Computed values

With r²SCAN, we obtain for Sc3PtAl3Si2 in P-62m a modulus of the aluminum nuclear quadrupole coupling e²Qq/h of 5.32 MHz, a highest nuclear quadrupole resonance frequency of aluminum of 1.51 MHz, a silicon electric field gradient (V_zz) of -2.31 ×10²¹ V/m² and a η of the EFG at Si of 0.00.
With r²SCAN, we obtain for La4O3N2 in C2/m an average QTAIM charge of La of 1.93 e, an average QTAIM charge of O of -1.43 e and an average QTAIM charge of N of -1.72 e.